crystal; symmetry; system; theory; remark; result; experimental value
MgCuAg; Imma; -; LDA; -; mean interatomic distance between silver and its 6 nearest neighbouring atoms 2.599 angstrom; -
ordered MoSe1.5Te0.5; P3m1; Al atom occupying a Mo lattice site (Al_Mo) (next to 6 Se), 1 in 8; PBE; doubtful; "total spin moment ms of the cell 0.318 μB; highest spin magnetic moment among all atomic sites 0.076 μB"; -
In2AlPAs2 (010); Cm; 4.2 Å film; PBE; -; surface energy per unit area 0.45 J/m²; -
In2Al2AsSb3; Pmm2; -; r2SCAN; -; "lattice parameter along the a axis 4.406 angstrom; unit cell dimension b 4.434 angstrom; length of lattice vector c 12.46 angstrom"; -
SnO2 (tin dioxide); R32; -; optB86b-vdW; doubtful: it includes the strain energy of another functional's geometry; enthalpy of formation -1.36 eV per atom; SnO2 (cassiterite, P42/mnm): formation enthalpy = -2.0063 eV/atom (298 K)
ordered Ga0.5Al0.5N (11-20); P3m1; 9.5 Å film; PBEsol; -; calculated smallest direct gap 2.211 eV; -
InBi (indium bismuthide); P4/nmm; (100) face, 9.9 Å film; PBE; -; density of states within about 0.2 eV of the Fermi energy 0.415 states/eV per atom; -
Zn2TiSnO6; R3; -; GW (G₀W₀@PBE); -; calculated Eg 4.40 eV; -